DFT results

WTaAs3 (tungsten tantalum arsenide) in No. 12, (100) face, t_film = 5.5 Å
functional: r2SCAN
average nearest-neighbour interatomic distance: 2.560 Å
distance between the top and bottom atomic planes of the slab: 3.435 Å
shortest nearest-neighbor distance: 2.532 Å

Sc3MnC3 (scandium manganese carbide) in No. 63, (001) face, t_film = 9.3 Å
functional: r2SCAN
average nearest-neighbour interatomic distance: 1.986 Å
distance between the top and bottom atomic planes of the slab: 7.164 Å
shortest nearest-neighbor distance: 1.766 Å